Computed values

Al3CoNi2 (P3m1) | mBEEF | mean density of states in a window of roughly ±0.2 eV centred on EF: 0.541 states/eV per atom | spin polarization ratio near the Fermi energy: -26.47 % | max. atomic spin moment ms: 1.696 μ_B
MnFe (Pmma) | HSE12 | mean density of states in a window of roughly ±0.2 eV centred on EF: 0.633 states/eV per atom | average band velocity magnitude at EF: 5.171 10⁵ m/s
Pd3PtGe2 (P-6m2), keeping the PtNi3Ge2 lattice | GGA-PBEsol | mean density of states in a window of roughly ±0.2 eV centred on EF: 0.372 states/eV per atom
Cd3Au2Ca2 (C2/m), keeping the Ca2Au2Ag3 lattice | BEEF-vdW | mean density of states in a window of roughly ±0.2 eV centred on EF: 0.432 states/eV per atom